At the PBEsol on HSE06 geometries level, an Al_Ga-N_i pair in GaN (charge 0, spin 1/2, about C1 symmetry, nucleus: Ga with 4 N at 1.89 to 1.94 Å, 2.78 Å from the atom with the most spin) (remark: the isotropic part lacks core polarization) shows an A_iso(⁶⁹Ga) of 80.5 MHz and an anisotropic part (A∥ − a_iso)/2 of the ⁶⁹Ga hyperfine interaction of 12.3 MHz.